DFT results

formula, space group, method, calculated band gap Eg [eV]
tetragonal BaY2O2, I4/mmm, DFT-r2SCAN, 0.00
orthorhombic La2GeSi2, Cmcm, r2SCAN+rVV10, 0.00
orthorhombic Cs2LiNbTe4, Fddd, DFT-HSE06, 1.78
cubic Rb2GeTeO6, Fm-3m, DFT-HSE06, 0.00
orthorhombic ZrAsTe, Immm, DFT-HSE06, 0.00
ZrMo2O8, Pmn21, r2SCANh, 4.50
Rb2CrO4, Pnma, DFT-HSE06, 4.60
trigonal Bi2Te, P-3m1, HSE06+D3, 0.00